Within PET-OMat-S (machine-learned potential), Zn3Al3As2PS3 (Cm) is found to have a transverse speed of sound in a polycrystal of 3.239 km/s and an elastic Debye temperature of 385.9 K.

MoNi3P3W2 (Amm2, #38) was studied in MACE-MPA-0 (machine-learned potential), where its transverse speed of sound in a polycrystal equals 2.875 km/s and its elastic Debye temperature equals 419.3 K.